Simulation summary

crystal; case; theory; remark; transition level above valence band of 4H-SiC (0/-2) [eV]
interstitial O near the interface of SiO2 on 4H-SiC(11-20); 1.7 Å into the 4H-SiC from interface 2, bonded to 3 Si at charge +2, bonded to 1 C + 1 Si at charge -2; TASK; "one site in one model; includes a wider rearrangement of the stack; the same calculation in HSE06 missed its lab check"; 2.64